Calculated properties

When a nearest-neighbor Pt_Si–O_i pair in diamond cubic Si in Fd-3m (charge -1, spin 1/2, about Cs symmetry, nucleus: Si with 4 Si at 2.36 to 2.37 Å, 5.92 Å from the atom with the most spin, mean of 2 alike) is calculated with DD-PBE0 on HSE06 geometries (remark: sensitive to the k-mesh; rough, as it's sensitive to the k-mesh; the isotropic part lacks core polarization), the isotropic ²⁹Si hyperfine coupling a is -33.9 MHz and the axial ²⁹Si hyperfine coupling b (A∥ = a + 2b) is -4.11 MHz.

We ran HSE06 hybrid DFT on Si_i in 4H-SiC (4H polytype, charge +3, spin 1/2, about C3v symmetry, nucleus: Si with 3 C at 1.83 Å and 6 Si at 2.36 to 2.37 Å, part of the defect and with the most spin) (remark: this charge is never the stable one; the isotropic part lacks core polarization) and found that its isotropic ²⁹Si hyperfine coupling a is -1073 MHz and its axial ²⁹Si hyperfine coupling b (A∥ = a + 2b) is -40.3 MHz.

When a nearest-neighbor H_i–O_i pair in alpha-quartz SiO2 (charge 0, spin 1/2, about C1 symmetry, nucleus: Si with 4 O at 1.60 to 1.61 Å, 2.9 Å from the atom with the most spin) is calculated with HSE06 hybrid DFT (remark: the isotropic part lacks core polarization), the isotropic ²⁹Si hyperfine coupling a is 2.11 MHz and the axial ²⁹Si hyperfine coupling b (A∥ = a + 2b) is -0.55 MHz.

We ran r²SCAN on HSE06 geometries on Fe_i in beta-Si3N4 in P63/m (charge 0, spin 1, about S6 symmetry, nucleus: Si with 4 N at 1.73 to 1.74 Å, 3.46 Å from the atom with the most spin, mean of 6 alike) (remark: the isotropic part lacks core polarization) and found that its isotropic ²⁹Si hyperfine coupling a is 3.74 MHz and its axial ²⁹Si hyperfine coupling b (A∥ = a + 2b) is -0.46 MHz.

When a nearest-neighbor C_N–Va_O pair in sinoite (Si2N2O) (charge 0, spin 1/2, about C1 symmetry, nucleus: Si with 1 O at 1.63 Å and 3 N at 1.71 to 1.73 Å, 4.43 Å from the atom with the most spin) is calculated with DD-PBE0 on HSE06 geometries (remark: the isotropic part lacks core polarization), the isotropic ²⁹Si hyperfine coupling a is -6.32 MHz and the axial ²⁹Si hyperfine coupling b (A∥ = a + 2b) is -0.65 MHz.